## GaAl2AsSb2(100) (I-4m2), 8.5-Å-thick slab
PET-OMAD-S+D3(BJ) (machine-learned potential) results
E_surf: 0.86 J/m2

## Sr-Ag-Bi compound Sr2AgBi (Fm-3m), (110) facet, 8.4-Å-thick slab
TM results
remark: doubtful: it includes the strain energy of another functional's geometry
E_surf: 0.63 J/m2

## manganese zirconium tungsten oxide Mn2ZrWO8 (Cmmm), (010) facet, 10.5-Å-thick slab
DFT-HSE06 results
remark: not the ground state; doubtful: it includes the strain energy of another functional's geometry
E_surf: 0.23 J/m2

## Ti-Cr-Pd compound Ti4CrPd3 (P4/mmm), (110) facet, 10.3-Å-thick slab
GAM results
remark: doubtful: it includes the strain energy of another functional's geometry
E_surf: 1.99 J/m2

## Y-Pd-Cu compound Y6PdCu5 (Cmmm), (010) facet, 7.3-Å-thick slab
DFT-PBEsol results
E_surf: 1.25 J/m2

## CoPSe(100) (P21/c), 5.5-Å-thick slab
HISS results
remark: doubtful: it includes the strain energy of another functional's geometry
E_surf: 0.82 J/m2

## In2AsSb(110) (Pmc21), 3.9-Å-thick slab
PET-OMAD-S+D3(BJ) (machine-learned potential) results
E_surf: 0.59 J/m2

## SrSiV2O8(11-20) (P-3), 7.9-Å-thick slab
DFT-r2SCAN results
E_surf: 2.55 J/m2

## Sc-Zn-In compound ScZnIn (P63mc), (11-20) facet, 4.5-Å-thick slab
DFT-HSE06 results
remark: doubtful: it includes the strain energy of another functional's geometry
E_surf: 1.14 J/m2

## Sr3RhIn3Sn2 (P-62m), (10-10) surface, 6.7 Å film
DFT-PBEsol results
E_surf: 0.78 J/m2

## tantalum tungsten molybdenum nitride TaW2MoN4 (P-6m2), (11-20) facet, 5.7-Å-thick slab
DFT-r2SCAN results
E_surf: 2.48 J/m2

## barium palladium oxide BaPdO3 (P63mc), (10-10) facet, 14.7-Å-thick slab
DFT-HSE06 results
E_surf: 0.48 J/m2

## Cs2MoOCl5(100) (I4mm), 10.7-Å-thick slab
DFT-r2SCAN results
E_surf: 0.12 J/m2

## barium vanadium fluoride BaV2F6 (P-31m), (11-20) facet, 11.0-Å-thick slab
SevenNet-l3i5 (machine-learned potential) results
remark: not the ground state
E_surf: 0.57 J/m2

## Mg-Sc-Cu compound Mg2ScCu (I4/mmm), (100) facet, 4.5-Å-thick slab
PET-OMat-S (machine-learned potential) results
E_surf: 0.99 J/m2

## Hf2CN(100) (P4/nmm), 6.4-Å-thick slab
DFT-HSE06 results
remark: doubtful: it includes the strain energy of another functional's geometry
E_surf: 3.56 J/m2